DFT results

adsorbate-free Ta (110) facet, surface Ta atom (bonded to 2 H and 10 Ta, and to P of the adsorbate; 0.2 Å above the adsorbate-free surface's top heavy atom) beside reacted PH3 (split into P (on Ta) and 3 × H (on Ta)), coverage 0.81 per nm²; PBEsol ΔSCF on r2SCAN+rVV10 geometries (remark: its lab check passed, but had no case like this; other products may be lower); Ta 4f7/2 binding energy (referenced to the Fermi level, calibrated to one measured line) 22.35 eV; Ta 4f7/2 CLS relative to the substrate component 0.78 eV
clean c-TaN(100) with a distorted structure, surface Ta atom (bonded to H and 5 N; 0.7 Å below the adsorbate-free surface's top heavy atom; one of 2 alike) beside intact adsorbed SiH2(NEt2)2, coverage 0.65 per nm²; PBEsol ΔSCF on r2SCAN+rVV10 geometries (remark: its lab check passed, but had no case like this; the thin slab distorts; the surface is metastable, as it has a lower form; the slab is probably too thin, so it may be 0.4 eV off; its calibration, in a metal, may not carry over); Ta 4f7/2 binding energy (referenced to the Fermi level, calibrated to one measured line) 23.56 eV